Q: What does PBE+D3(BJ) give for LaNbS4 (Cm, monoclinic) (pressurized to 2 GPa)?
A: The DOS within ~0.2 eV of EF is 0.542 states/eV per atom.

Task: estimate the rev-vdW-DF2 result for NbSeTe (P-6m2) (+1.5% shear strain between [11-20] and [0001]).
Answer: DOS within ~0.2 eV of EF 1.096 states/eV per atom, energy relative to the unstrained structure 0.128 meV per atom and τ_shear 0.119 GPa

Q: What does DFT-LDA give for NbWS3Te (P3m1, trigonal) (ε_biax = +1.6% in the (0001) plane)?
A: The DOS within ~0.2 eV of EF is 0.473 states/eV per atom.

Task: estimate the DFT-LDA result for SbVSe4 (P-6m2, hexagonal) (ε_biax = -2% in the (0001) plane).
Answer: DOS within ~0.2 eV of EF 0.474 states/eV per atom, degree of spin polarisation around EF -24.96 % and maximum local spin moment 1.071 Bohr magnetons

Task: estimate the DFT (r2SCAN) result for Na2GaBC2 (P-6m2).
Answer: DOS within ~0.2 eV of EF 0.121 states/eV per atom

Q: What does DFT-LDA give for Co5Pt2Cu (P3m1, trigonal) (ε_biax = +1% in the (0001) plane)?
A: The DOS within ~0.2 eV of EF is 0.923 states/eV per atom, the degree of spin polarisation around EF is -58.97 % and the maximum local spin moment is 1.824 Bohr magnetons.

Task: estimate the SCAN result for InVP2Br2 (P-6m2).
Answer: DOS within ~0.2 eV of EF 0.535 states/eV per atom

Q: What does SCAN give for LiAuSb (P4/nmm, tetragonal) (ε_biax = -1% in the (100) plane)?
A: The DOS within ~0.2 eV of EF is 0.479 states/eV per atom.

Task: estimate the PBE+SOC result for Ni2Ge (dinickel germanide) (P6_3/mmc, hexagonal) (pressurized to 3 GPa).
Answer: DOS within ~0.2 eV of EF 0.589 states/eV per atom

Task: estimate the DFT-LDA result for Pd2Cu2InSnBi2 (P3m1, trigonal) (sheared by +3.38% between the [1-100] and [0001] axes).
Answer: DOS within ~0.2 eV of EF 0.347 states/eV per atom, energy relative to the unstrained structure 3.877 meV per atom and τ_shear 1.842 GPa

Task: estimate the DFT (PBEsol) result for LaCu2 (P6/mmm, hexagonal) (pressurized to 6 GPa).
Answer: DOS within ~0.2 eV of EF 0.596 states/eV per atom, ⟨vF⟩ 5.368 10⁵ m/s, intraband plasma frequency ωp (isotropic average) 5.414 eV, bare in-plane plasma frequency ωp,ab 5.782 eV, ωp ∥ c 4.589 eV and bulk resistivity × MFP, directional mean 10.49 10⁻¹⁶ Ω m²

Task: estimate the DFT (PBEsol) result for Cu6GaPb (Pmm2, orthorhombic) (-2% uniaxial strain parallel to [100]).
Answer: DOS within ~0.2 eV of EF 0.290 states/eV per atom, energy relative to the unstrained structure 1.705 meV per atom and applied uniaxial stress (σ > 0 for tension) -2.133 GPa